Computed values

According to SCAN, Cs2K2Mg4Sb3As (I4mm, #107) has a formation energy of -0.7 eV/atom.

At the r2SCAN+rVV10 level, Mo3IrPtAl3 (P3, #143) (ordered, space group P3, 50% unlike pairs) shows a formation energy of -0.3 eV/atom.

At the DFT-PBEsol level, CsRbAu2SSe (Amm2, #38) shows a formation energy of -0.7 eV/atom.

According to PET-OMat-S (machine-learned potential), PbMgSe2 (Cm, #8) has a formation energy of -0.9 eV/atom.

At the optB88-vdW level, Hf3PO (Cmcm, #63) (remark: doubtful: it includes the strain energy of another functional's geometry) shows a formation energy of -1.7 eV/atom.

At the SCAN level, Y3Ta2N5O2 (I4/mmm, #139) (remark: doubtful: it includes the strain energy of another functional's geometry) shows a formation energy of -2.1 eV/atom.

At the rVV10 level, C14H4I6N4 (P-1, #2) shows a formation energy of 0.1 eV/atom.

According to DFT (r2SCAN), Ti2TaNbCo4Al4 (Cm, #8) has a formation energy of -0.3 eV/atom.